* orthorhombic MgCdZnS$_{3}$(100) surface in Imm2, film thickness 7.9 Å: HSE06 electron affinity 3.45 eV
* triclinic KBr$_{3}$(001) surface in P$\bar{1}$, film thickness 7.0 Å: GGA-PBEsol electron affinity 3.87 eV